| formula | symmetry | functional | result |
|---|---|---|---|
| BaMg9Au3 | C2/m, No. 12 | r2SCAN meta-GGA | Bader partial charge averaged over Ba sites 0.98 e; Bader partial charge averaged over Mg sites 1.04 e; Bader partial charge averaged over Au sites -3.34 e |
| MgCrRh6 | P4/mmm, No. 123 | r2SCAN meta-GGA | Bader partial charge averaged over Mg sites 1.62 e; Bader partial charge averaged over Cr sites 1.06 e; Bader partial charge averaged over Rh sites -0.45 e |
| Rb2CePd3F12 | R-3m, No. 166 | r2SCAN meta-GGA | Bader partial charge averaged over Rb sites 0.93 e; Bader partial charge averaged over Ce sites 2.57 e; Bader partial charge averaged over Pd sites 1.15 e; Bader partial charge averaged over F sites -0.66 e |
| Fe2RhPt8 | C2/m, No. 12 | r2SCAN meta-GGA | Bader partial charge averaged over Fe sites 0.98 e; Bader partial charge averaged over Rh sites 0.25 e; Bader partial charge averaged over Pt sites -0.27 e |